Simulation summary

Zn-site-doped InGaZnO4 (R3m, W/(W + Zn) = 4 at.%, N_W = 4.9×10²⁰ cm⁻³), Ga, Zn in separate layers, ordered array of neutral dopants, undoped-host r2SCAN cell, site point group 3m, SOC off by TASK on r2SCAN geometries (remark: not checked against measurements) -> percentage contribution of tungsten to the conduction band minimum (CBM) 0.4 %, energy of the minority-spin conduction band edge relative to the majority-spin edge 0.026 eV
Zn-site-doped InGaZnO4 (R3m, W/(W + Zn) = 6.25 at.%, N_W = 7.7×10²⁰ cm⁻³), Ga, Zn in separate layers, ordered array of neutral dopants, undoped-host r2SCAN cell, site point group 3m, SOC off by LAK on r2SCAN geometries (remark: not checked against measurements) -> percentage contribution of tungsten to the conduction band minimum (CBM) 0.6 %, energy of the minority-spin conduction band edge relative to the majority-spin edge 0.021 eV